Computed values

1. MoReS₂Te₂ in Imm2, point defect V_Te× (next to 1 Mo and 2 Re), cell size N_atoms = 24: r2SCAN average outward displacement of the defect's nearest neighbors 0.062 Å, maximum host-atom displacement 0.110 Å
2. Mg₅Zn₃O₈ in P-1, point defect Mg_Zn× (site 1 of 2), cell size N_atoms = 32: PBE average outward displacement of the defect's nearest neighbors -0.030 Å, maximum host-atom displacement 0.033 Å